At the PBEsol level, Ta2Co5NiAl4 [I4/mmm] shows a formation enthalpy of -0.5 eV per atom.
At the r²SCAN level, Ga substituting for Zn (14-fold site) in LaPd4Zn8 [C2/m] (1 in 16) shows a density of states within about 0.4 eV of the Fermi energy of 0.423 states/eV per atom.
According to r²SCAN, lithium on the palladium site in YPt5Pd2 [Pbam] (1 in 8) has a substitution energy E_sub of -1.0 eV.
At the mTASK level, gold on the copper site in kaliochalcite (KH3Cu2S2O10) (1 in 4) shows a largest local spin magnetic moment μ_spin of 0.733 μB.
At the PBEsol+D3(BJ) level, a Pb2CGe(11-20) slab [R3m] (6.1 Å film) shows a computed band gap of 0.0 eV.
According to r²SCAN, an AgAl3(100) slab [Pmmn] (5.8 Å film) has a specific surface energy of 0.9 J/m2.
According to HSE06, a (0001) film of TiGe2 (about 11 Å thick, with Hf for the outermost Ti) has a workfunction of 3.7 eV.
According to HSE06, the neutral xenon interstitial in monoclinic Rb2KYF6 (40-atom cell, from the pure elements) has a defect formation enthalpy ΔH_f of 1.9 eV.
According to TM, a neutral nitrogen vacancy in SrRh2B2N [I4/mmm] (30-atom cell, from the pure elements) (remark: doubtful: it includes the strain energy of another functional's geometry) has a defect formation enthalpy ΔH_f of 1.8 eV.
At the r²SCAN level, a Ba5Sr4Mg(101) slab [P4/mmm] (17.2 Å film) shows a mean nearest-neighbour distance of 4.152 Å, an extent of the slab's atomic coordinates along the surface normal of 16.77 Å and a minimum interatomic distance of 3.702 Å.
At the HISS+SOC level, a MgBi2O6(001) slab [P42/mnm] (14.7 Å film) shows a computed band gap of 2.6 eV. In the lab, bulk MgBi2O6 (P42/mnm) shows an optical gap of 1.61 eV (diffuse reflectance).
According to AM05, NaPoSe2 [I41/amd] (remark: doubtful: it includes the strain energy of another functional's geometry) has a formation enthalpy of -0.6 eV per atom.